1. Al3LaSi (space group I4mm), neutral Al-on-Si antisite defect (Al_{Si}), supercell size: 25 atoms: r²SCAN density of states within about 0.4 eV of the Fermi level 0.416 states/eV per atom
2. Ca5Au2 (space group C2/c), (001) surface, 11.4 Å film: HSE12s density of states within about 0.2 eV of the Fermi level 0.656 states/eV per atom
3. MgLa2Y (space group C2/m), (100) surface, 10.5 Å film: HSE06 (remark: doubtful: it includes the strain energy of another functional's geometry) surface energy 0.81 J/m²
4. MoSTe (space group P3m1), P-on-S substitution (P_{S}) (site 1 of 3), site fraction 1/12: r2SCAN+D3(BJ) substitution energy 1.37 eV
5. Ru3Co2Ir4 (space group Immm): PBEsol mean distance from Ru to its 12 nearest neighbours 2.638 Å
6. BiCuBaSe3 (space group P21/m): MACE-MPA-0+D3(BJ) (machine-learned potential) shear modulus (Hill average) 21.22 GPa, Young's modulus (Hill average) 54.70 GPa, Poisson's ratio (Hill average) 0.289, longitudinal speed of sound in a polycrystal 3.315 km/s, transverse speed of sound in a polycrystal 1.806 km/s, elastic Debye temperature 198.7 K
7. InAgSeTe (space group R3m): MACE-MPA-0 (machine-learned potential) formation energy -0.31 eV per atom
8. AlIn5As2Sb4 (space group P1), neutral In vacancy (V_{In}) (site 1 of 5), pure-element reservoirs, 36-atom supercell: r2SCAN+D3(BJ) (remark: doubtful) formation energy 3.29 eV
9. (11-20) YLi2O6I surface (space group R-3), 10.3 Å thick film: SG4 (remark: doubtful: it includes the strain energy of another functional's geometry) surface energy 1.32 J/m²
10. Pb2SrTe2Se (space group Immm): LDA (VWN) calculated band gap 1.01 eV
11. (101) CoTa4P surface (space group P4/mcc), 5.7 Å thick film: HSE06 (remark: doubtful: it includes the strain energy of another functional's geometry) surface energy 2.77 J/m²
12. Hf4NiGe (space group I422), (100) surface, 9.7 Å film: r²SCAN density of states within about 0.2 eV of the Fermi level 1.051 states/eV per atom
13. Au5Pd4, film with its surfaces parallel to the (100) planes, approximately 8 Å thick, {110} in cubic notation, with copper replacing the outermost gold: HSE06 work function 4.72 eV
14. (100) IrFe7 surface (space group I4/mmm), 6.0 Å thick film: HSE06 calculated band gap 0.00 eV
15. Au3In4Bi3 (space group P3m1), (11-20) surface, 6.7 Å film: r²SCAN mean distance to the nearest neighbour 2.786 Å, distance between the film's outermost nuclei 5.281 Å, shortest distance between two atoms 2.649 Å
16. ZnHg4Se2Te3 (space group R3m): Stillinger-Weber (force field) (remark: without LO-TO splitting) highest zone-center phonon 289 cm⁻¹